First-principles data

crystal  space group  system  theory  lowest ω_opt(Γ) (< 0 if imaginary) [cm^-1]
MoSTe  R3m  (0001)-plane biaxial strain: +1.2%  PBE+D3(BJ)  160.9
Ti₄AlN₅  R3̄m  -  SevenNet-l3i5 (machine-learned potential)  116.7
RuCuAl₂  Cmmm  -  PET-MAD-S 1.6 (machine-learned potential)  104.0
Ca₃SiSe  Imma  -  MACE-MPA-0+D3(BJ) (machine-learned potential)  -55.70
Th₂PtAu₃  P6̄m2  -  MACE-MPA-0 (machine-learned potential)  37.81
WS₂  P6₃/mmc  (0001) plane strained biaxially by +2.4%, remaining dimensions unchanged  r2SCAN+D3(BJ)-ATM  21.50
Cd2SeTe  P-4m2  +3% biaxial strain in the (001) plane, other dimensions held  optB88-vdW  34.49
LiFeNbO₄  Imma  -  PET-OMat-S (machine-learned potential)  -133.1
tetragonal PtS  -  (100)-plane biaxial strain: -1.5%  PBEsol  107.6
Ni3Al  Fm-3m  -  MACE-MPA-0 (machine-learned potential)  173.8
Pt2Pd2GeSi3  Pm  -  PET-MAD-S 1.6 (machine-learned potential)  58.78
InScN2  R3m  -  PBEsol  106.3
ZnO  F4̄3m  (111)-plane biaxial strain: +3%  LDA  371.9
Fe₂PtNi₅  P4/mmm  -  EAM (force field)  113.0
AgPbAs  P4₂/mmc  -  SevenNet-0 (machine-learned potential)  -49.95
Zr₂CN  P3̄m1  -  PET-MAD-S 1.6 (machine-learned potential)  169.5
K₂PtC₂  P3̄m1  -  r²SCAN  56.38
Bi₂O₂Se  I4/mmm  under uniaxial strain of +1.5% in the [001] direction  MACE-MPA-0+D3(BJ) (machine-learned potential)  54.14
YAgF₄  R3̄m  -  SevenNet-0 (machine-learned potential)  61.07
InGa₃Se₃S  P3m1  -  PET-OMat-S+D3(BJ) (machine-learned potential)  21.00
2H-WSe₂  -  (0001)-plane biaxial strain: -1%  GFN1-xTB (tight binding)  24.08
willemite-II Si₃N₄  -  under uniaxial strain of -1% in the [111] direction  GFN1-xTB (tight binding)  233.4
CuPt-ordered InGaAs₂  R3m  -  r²SCAN  51.67
L12 Ag₃In  -  -  PBE  85.01
W₂CrReO₁₂  Imm2  -  PET-OMat-S (machine-learned potential)  -81.77
HfNbSe₄  P4̄m2  -  MACE-MPA-0 (machine-learned potential)  38.65
zinc blende HgSe  F4̄3m  (111)-plane biaxial strain: -1.2%  r²SCAN  118.8
YZnTlC₂  P4̄m2  -  SevenNet-0 (machine-learned potential)  -41.14
tetragonal GeO₂  -  at 12 GPa  PBEsol+D3(BJ)  102.8
MoMn₂Si  Fm3̄m  -  PET-OMat-S (machine-learned potential)  168.6
Hg4S3Te  Cm  -  PET-MAD-S 1.6 (machine-learned potential)  13.83
CoPtNiSi₆  P3m1  -  MACE-MPA-0 (machine-learned potential)  43.79